Computed values

an O vacancy with added N near the interface of amorphous Al2O3 on amorphous InGaZnO4, 1.2 Å into the amorphous Al2O3 from interface 1 by HISS (remark: one site in one model; includes a wider rearrangement of the stack; the same calculation in HSE06 missed its lab check) → transition level above valence band of amorphous InGaZnO4 (+2/0) 2.30 eV
a-SiO2/a-InGaZnO4 interface with a nearby oxygen vacancy, within a-InGaZnO4, 4.3 Å beyond interface 2, first shell of 4 Zn by TASK (remark: one site in one model; a metastable level in HSE06; the glass itself may hold the carrier; a nearby site is lower; a lower state of another sort isn't counted; not converged with the cell's size; a lower structure may be missing; the same calculation in HSE06 missed its lab check) → transition level above valence band of amorphous InGaZnO4 (+2/+1) 2.21 eV